Simulation summary

At the r²SCAN ΔSCF on r²SCAN+rVV10 geometries level, a surface Ta atom (bonded to 5 N, and to O and C of the adsorbate; 0.6 Å below the adsorbate-free surface's top heavy atom; one of 2 alike) beside intact adsorbed Mo(CO)6 on structurally distorted (100)-oriented cubic TaN with a bare surface (adsorbed at an areal density of 0.65/nm²) (remark: its lab check passed, but had no case like this; the thin slab distorts; the surface is metastable, as it has a lower form; the slab is probably too thin, so it may be 0.4 eV off; its calibration, in a metal, may not carry over) shows a core-level Ta 4f7/2 binding energy (from the Fermi level, calibrated to one measured line) of 24.13 eV.